{"formula": "O vacancy with Mg in place of Hf beside it near the interface of amorphous HfO2 on amorphous In2O3", "case": "distance from interface 1 into the amorphous HfO2: 0.0 Å", "xc": "HSE06", "remark": "one site in one model; a lower structure may be missing; a hybrid's energy for a metal is a doubtful reference; not checked against measurements", "passivation reaction energy (negative if exothermic) exchanging atoms with hcp Mg and hcp Hf (Fermi level at mid-gap of amorphous In2O3) [eV]": 5.63}